1. barium zinc selenide (Ba2ZnSe3) (Pnma, No. 62): Pollmann-Büttner model on r²SCAN+rVV10, with the ions' screening direct exciton binding energy including phonon screening 0.0515 eV, exciton radius for the direct transition with phonon screening 13.1 Å
2. cubic perovskite SrTaO3: DFT-PBE magnetic moment per atom 0.00 Bohr magnetons per atom